formula, case, method, remark, initial-state Ga 1s binding energy relative to the average for gallium in the defect-free film [eV], "Ga 1s binding energy shift in the initial-state approximation, relative to the same atom without the defect [eV]"
a-In-Ga-O (cation ratio In:Ga = 1:5), "Ga atom (bonded to 4 O; 3.60 Å from the defect) at interstitial H (charge -1; as H on metal; nearest metals Ga at 1.5 Å, In at 2.3 Å, Ga at 2.3 Å, Ga at 3.5 Å and Ga at 3.5 Å)", DFT (r2SCAN), "not checked against measurements; a learned potential made the glass; usually not the lowest form at this charge; includes a lasting rearrangement of the glass; without the cell's charged background, about 0.2 eV higher per unit of positive charge; with the core hole its sign may differ", -0.12, -0.10
a-In–Ga–Zn–O with cation ratio In:Ga:Zn = 1:4:1, "Ga atom (with a share of the trapped electrons; neighbours O at 1.90, 1.91 and 1.93 Å; nearest metal In at 2.68 Å; 3.85 Å from the defect) at interstitial H (charge -1; as a hydroxyl; nearest metals Ga at 2.5 Å, In at 2.7 Å, In at 2.8 Å, In at 3.2 Å and Ga at 3.2 Å)", DFT (r2SCAN), "not checked against measurements; a learned potential made the glass; metals trap two of the electrons, and in HSE06 such forms are almost never as stable as charge +1; without the cell's charged background, about 0.2 eV higher per unit of positive charge; with the core hole its sign may differ", -0.60, -0.55